DFT results

Calculations on the (100) surface of Ti6Ge5 (Ibam) with DFT-r2SCAN (remark: on (100), nearest to Ti) yield a r²SCAN barrier height ΔE‡ for dissociating adsorbed H2 of 0.12 eV and a r2SCAN TS energy for H2 dissociation relative to the gas-phase molecule and clean surface of -0.27 eV.